Simulation summary

- In0.3125Ga0.6875P/GaAs on Al0.3125Ga0.6875As(001): HSE06 + spin-orbit coupling conduction band discontinuity ΔE_c (positive if higher in GaAs) -0.266 eV, valence band discontinuity ΔE_v (positive if higher in In0.3125Ga0.6875P) -0.390 eV, calculated energy gap of In0.3125Ga0.6875P 1.948 eV, calculated energy gap of GaAs 1.293 eV
- Y0.7Ta0.3O1.54N0.17 on top of GaN: r2SCAN with hybrid band edges (remark: a learned potential made the glass; this method failed a lab check: barrier for electrons) electron barrier height 1.386 eV
- Be(0001) on Zr-ended Zr2SnC(0001) (211 MAX structure): r2SCAN+rVV10 equilibrium interfacial distance d_0 2.40 Å
- orthorhombic ZnSiN2(010)/cubic pyrochlore Ca2Ta2O7(100): r2SCAN+rVV10 d_min (film–substrate) 1.68 Å, interfacial dipole energy 0.13 eV
- Ca0.5Pb0.5HfO3/Sr0.5Pb0.5SnO3 on Ca0.5Pb0.5HfO3(001): a dielectric-dependent hybrid + spin-orbit coupling valence band discontinuity ΔE_v (positive if higher in Ca0.5Pb0.5HfO3) 0.569 eV, calculated energy gap of Ca0.5Pb0.5HfO3 4.387 eV, calculated energy gap of Sr0.5Pb0.5SnO3 3.316 eV
- C2/c CaAl4O7(110) on R-3m NaYS2(0001): r2SCAN+rVV10 with HSE06 band edges valence band discontinuity ΔE_v (positive if higher in CaAl4O7) -1.03 eV, conduction band discontinuity ΔE_c (positive if higher in CaAl4O7) 1.67 eV
- SiGe(110) covered by GdSi: r2SCAN meta-GGA interfacial energy 0.78 J/m²
- AlGaN2(0001) covered by Pd2Si: r2SCAN with HSE06 band edges (remark: this method failed its lab check) barrier height Φ_Bn 2.03 eV, barrier height Φ_Bp 2.16 eV
- NbN on Ge(110): r2SCAN with HSE06 band edges (remark: this method failed its lab check) barrier height Φ_Bn 0.70 eV, barrier height Φ_Bp -0.05 eV
- crystalline Al3Nb on HfO2, with 4.5 O/nm² at the interface: r2SCAN with HSE06 band edges (remark: a learned potential made the glass; doubtful) barrier height Φ_Bp 4.348 eV
- CuZn(110) on Sr2TiO4(001) (K2NiF4 structure): r2SCAN+rVV10 equilibrium interfacial distance d_0 2.81 Å
- 413 MAX phase AlTi4N3(0001)/orthorhombic BaZnOS(010): r2SCAN+rVV10 d_min (film–substrate) 2.42 Å, interfacial dipole energy 1.38 eV
- AlN(0001) covered by Ag: r2SCAN meta-GGA interfacial energy 2.26 J/m²
- ZrxSi1−xO2 (x = 0.6) on top of monolayer WSe2: r2SCAN meta-GGA (remark: a learned potential made the glass; this method failed its lab check) density of the dielectric 3.829 g/cc, relative permittivity of the insulating film at optical frequencies 3.316
- ZnTe(001) covered by ScB12: r2SCAN with HSE06 band edges (remark: this method failed its lab check) barrier height Φ_Bn 0.99 eV, barrier height Φ_Bp 0.97 eV
- RuAl(110) on AlF3(10−10) (rhombohedral trifluoride structure): r2SCAN+rVV10 (remark: this method failed a lab check: a work of adhesion's change between two substrates) work of separation 0.84 J/m², work of adhesion (capped at twice the metal surface energy) 0.84 J/m², θ_c 134 °
- NiGe on InGaAs2(110): r2SCAN meta-GGA interfacial energy 0.99 J/m²
- film of CuZn(110) on Sr-terminated orthorhombic perovskite-structured SrHfO3(101): r2SCAN+rVV10 with HSE06 band edges barrier height Φ_Bn 2.48 eV
- Immm Na2PtO2(011) on 4H SiC(10-10): r2SCAN+rVV10 with HSE06 band edges valence band discontinuity ΔE_v (positive if higher in Na2PtO2) 0.78 eV, conduction band discontinuity ΔE_c (positive if higher in Na2PtO2) 0.83 eV
- film of Hf(0001) on β-YF3-structured YF3(111): r2SCAN+rVV10 equilibrium interfacial distance d_0 1.42 Å
- P63/mmc V2AlC(0001) on Fd-3m LiGa(111): r2SCAN+rVV10 work of separation 2.38 J/m², d_min (film–substrate) 2.46 Å, CPD 1.75 eV
- β-(AlxGa1−x)2O3 (x = 0.125)/β-Al1.25In0.5Ga0.25O3 heterojunction, pseudomorphic on β-Al1.25In0.5Ga0.25O3(−201): a dielectric-dependent hybrid + spin-orbit coupling (remark: this method failed a lab check: barrier for holes) valence band discontinuity ΔE_v (positive if higher in β-Al0.25Ga1.75O3) -0.052 eV
- cubic GaAs(110) with a tetragonal MoSi2(110) overlayer: r2SCAN+rVV10 with HSE06 band edges (remark: this method failed a lab check: a barrier's change between two metals on one substrate) barrier height Φ_Bn 0.88 eV, barrier height Φ_Bp 0.42 eV
- scheelite-type CaWO4(001)/trigonal Ag2BaS2(0001): r2SCAN+rVV10 work of separation 0.52 J/m², d_min (film–substrate) 2.36 Å, interfacial dipole energy -0.15 eV
- cubic AlAs(100)/rhombohedral Ba2NF(10-14): r2SCAN+rVV10 work of separation 1.64 J/m², d_min (film–substrate) 1.89 Å, interfacial dipole energy 3.64 eV
- W substituting for Ti at the TiN(001)/Si(001) interface, 1.35 x 10^14 cm^-2: HSE06 hybrid DFT (remark: a coarse k-mesh; this method puts another site lower; an idealized interface; the same calculation in r2SCAN failed its lab check) change in the conduction-band Schottky barrier with dopant segregation (doped − undoped) -0.03 eV
- tetragonal GeO2(100) with a face-centered cubic Al(100) overlayer: r2SCAN+rVV10 with HSE06 band edges (remark: this method failed a lab check: a barrier's change between two metals on one substrate) barrier height Φ_Bn -0.12 eV, barrier height Φ_Bp 3.87 eV
- inverse perovskite Ti3AlN(100)/monoclinic As2Se3(010): r2SCAN+rVV10 d_min (film–substrate) 2.55 Å, interfacial dipole energy -1.23 eV
- orthorhombic PtF4(100)/rhombohedral SnSb2Te4(0001): r2SCAN+rVV10 work of separation 0.73 J/m², d_min (film–substrate) 2.61 Å, interfacial dipole energy 4.59 eV
- Cmcm CaAg(010) on P63/mmc Mg(0001): r2SCAN+rVV10 work of separation 1.06 J/m², d_min (film–substrate) 2.95 Å, CPD -1.20 eV
- β-(InxGa1−x)2O3 (x = 0.125)/β-Al0.25In0.25Ga1.5O3 heterojunction, pseudomorphic on β-Ga2O3(−201): a dielectric-dependent hybrid + spin-orbit coupling (remark: this method failed a lab check: barrier for holes) valence band discontinuity ΔE_v (positive if higher in β-In0.25Ga1.75O3) 0.025 eV
- GaN(0001) contacted by Pt(001), with hydrogen in an interstitial site at the interface, 1.42 x 10^14 cm^-2: r2SCAN meta-GGA (remark: the reference site may not be converged; a lone dopant may differ; an idealized interface; this method failed its lab check on Si and Ge) segregation energy E_seg from the GaN interior -2.45 eV, impurity energy at the interface relative to the Pt interior -0.80 eV, partition energy ΔE (in Pt − in GaN) -1.65 eV